DFT results

r²SCAN predicts that Mo2Si (space group I4/mcm) has a L* of 80, a CIELAB a* of -1, a CIELAB b* (+ yellow, − blue) of 7 and a CIELAB chroma of 7. r²SCAN predicts that IrCo2 (space group Immm, no. 71) has a Co 3d orbital occupancy per atom of 7.7, an occupied Co 3d band center relative to the Fermi level of -2.98 eV, an Ir 5d orbital occupancy per atom of 8.1 and an occupied Ir 5d band center relative to the Fermi level of -3.53 eV. r²SCAN+rVV10 gives C22H18CuEr2N2O18 (space group P-1) an electron effective mass mn* (density of states) of 9.4 m_e, an effective density of states at the conduction band edge at 300 K of 7.2e+20 per cm³, a spacing of the two lowest conduction bands in the spin channel of the CBM of 0.53 eV, a separation between Ec↑ and Ec↓ of 0.54 eV, an effective mass of holes of 34 m_e and a hole effective mass parallel to the layers of 44 m_e. r²SCAN gives Y3Ag2Zn2 (space group C2/m) a shortest Zn–Zn distance of 2.42 Å, an Ag–Zn nearest-neighbor distance of 2.79 Å and an Y–Zn nearest-neighbor distance of 2.87 Å. r²SCAN gives K2NaTlF6 (space group Fm-3m) a CBM effective mass of 0.78 m_e. r²SCAN shifted to the HSE06 gap gives WNbCa2N5 (space group Cmc21, no. 36) an energy at which direct absorption first reaches 1 per micrometre of 2.93 eV, a calculated onset energy in excess of the band gap Eg of 0.17 eV, an energy at which direct absorption first reaches 10 per micrometre of 3.14 eV, a 589 nm absorption coefficient due to k-conserving transitions of 0.00 per μm and an ideal solar cell efficiency η (thickness L = 0.5 μm, direct absorption) of 4.9 %. r²SCAN+rVV10 gives Ba2VSe5 (space group Cm) an imaginary dielectric function ε2 (interband only) at 0.5 eV of 0.88, an imaginary dielectric function ε2 (interband only) at 0.75 eV of 4.0, an imaginary dielectric function ε2 (interband only) at 1 eV of 4.3, an imaginary dielectric function ε2 (interband only) at 1.25 eV of 5.4, an imaginary dielectric function ε2 (interband only) at 1.5 eV of 4.4 and an imaginary dielectric function ε2 (interband only) at 2 eV of 5.7. r²SCAN predicts that PtSc4Se2S (space group P2/m) has a volume per atom of 20.0 Å³/atom.